Computed values

compound; system; theory; remark; ¹⁷O quadrupole coupling constant (C_Q) [MHz]; quadrupole asymmetry parameter η
low-density non-crystalline InGaZnO₄ (mass density 5.53 g/cm³); "O atom (bonded to 1 Ga and 2 Zn; to 1 Ga and 3 Zn without the defect; 3.80 Å from the defect) at interstitial H (charge -1; as H on metal; nearest metals Zn at 1.8 Å, In at 1.9 Å, Zn at 2.5 Å, Ga at 2.8 Å and In at 3.1 Å)"; r2SCAN; "such values missed their lab check; a learned potential made the glass; usually not the lowest form at this charge"; 4.67; 0.46